Simulation summary

| Formula | Symmetry | Method | Remark | Volume per atom [Å³ per atom] |
|---|---|---|---|---|
| Rh2Cu2Zn3 | R-3m | r²SCAN+SOC | - | 13 |
| Sc3VIr12 | Im-3m | SOGGA | - | 14 |
| TaAs2 | C2/m | PBEsol | - | 18 |
| CoPtB2 | C2/m | r2SCAN | - | 9 |
| Lu3In3Te5Se | Cm | PBEsol | doubtful: it relaxed to a cell whose proportions differ from the given one's by over 8% | 30 |
| IrAu2Zn6 | C2/m | r2SCAN | - | 15 |
| Ba2SrV2O8 | R-3m | GAM | - | 16 |
| RbNaCdO2 | C2/c | PBEsol | - | 18 |